Computed values

formula & system & functional & remark & ν̃_harm [cm^-1] \\
\hline
Q³ α-cristobalite SiO2(101) surface (4.9 SiOH nm⁻²) & band of the bend of OH bonded to Hf (mixed with the bend of OH bonded to Hf and Si; one mode per cell) at the reacting site after the step Hf-O-H* + SiCl4 → Hf-O-SiCl3* + HCl (earlier: HfCl4 binds at O-H and loses Cl as HCl, then H2O replaces the grafted group's Cl with OH, releasing HCl (three times)), simulation cell of 1.6 nm² & DFT (PBEsol) & such values missed their lab check in r2SCAN+rVV10; another conformer than in r2SCAN+rVV10; the product may have lower forms; less sure, as it couples to atoms that were held & 534 \\
(0001) face of beta-Si3N4 carrying 6.0 NH2 sites and 6.0 NH sites per nm² & band of the bend of NH bonded to two Si (the higher in wavenumber of 2 such; one mode per cell) at the reacting site before the step N-H* + Ru(EtCp)(dmpd) → N-Ru(EtCp)* + Hdmpd (dmpd = 2,4-dimethylpentadienyl), simulation cell of 1.5 nm² & rev-vdW-DF2 & such values missed their lab check in r2SCAN+rVV10 & 1188 \\